{"formula": "2H-aluminum nitride", "case": "pair made of Ca substituting for Al and Ca substituting for Al (Ca_{Al}–Ca_{Al}), charge -1, spin 1/2, about Cs symmetry, nucleus: Al with 4 N at 1.84 to 1.89 Å, 1.84 Å from the atom with the most spin, mean of 2 alike", "xc": "PBEsol on HSE06 geometries", "remark": "the isotropic part lacks core polarization", "isotropic component of the aluminum-27 hyperfine interaction [MHz]": -21.3, "b(²⁷Al) = (A∥ − A_iso)/2 [MHz]": 0.72}